compound & system & method & remark & ground-state partial charge on Mo from Bader analysis [e] & Bader charge of Mo with the core hole (hole charge included) [e] & range of initial-state Mo 3d5/2 core-level shifts among like atoms (max − min) [eV] \\
\hline
adsorbate-free Mo(110) & surface Mo atom (bonded to 10 Mo, and to Si of the adsorbate; level with the adsorbate-free surface's top heavy atom; one of 4 alike) beside reacted SiBr4 (split into BrSi (on Mo) and 3 × Br (on Mo)), coverage = 0.89/nm2 & r2SCAN on r2SCAN+rVV10 geometries & other products may be lower & -0.01 & -0.50 & 0.30 \\